Q: What does DFT-PBEsol give for polar orthorhombic (Pca21) Hf0.5Zr0.5O2 with Si on 6.25% of the cation sites (clamped to the polar phase's (001) plane at -1% biaxial strain, in its own lowest orientation, one quasi-random Hf15Zr15Si2O64 cell) (remark: not checked against measurements; the monoclinic phase is strongly distorted)?
A: The total energy referenced to the monoclinic film is 31.6 meV per formula unit.